DFT results

* hexagonal lanthanum(III) oxide, zirconium incorporated on the lanthanum sublattice next to a native oxygen interstitial, charge 0, spin 1/2, about Cs symmetry, nucleus: La with 8 O at 2.38 to 2.98 Å, 2.98 Å from the atom with the most spin, mean of 2 alike: r2SCAN on HSE06 geometries (remark: this charge is never the stable one; the isotropic part lacks core polarization) A_iso(¹³⁹La) -18.4 MHz, b(¹³⁹La) (A∥ = a_iso + 2b) -1.26 MHz
* monoclinic HfO2 (P21/c), In on Hf's site next to La on Hf's site, charge -1, spin 1/2, about C1 symmetry, nucleus: La with 7 O at 2.24 to 2.48 Å, part of the defect, 4.42 Å from the atom with the most spin: r2SCAN on HSE06 geometries (remark: this charge is never the stable one; the isotropic part lacks core polarization) A_iso(¹³⁹La) 158 MHz, b(¹³⁹La) (A∥ = a_iso + 2b) 39.6 MHz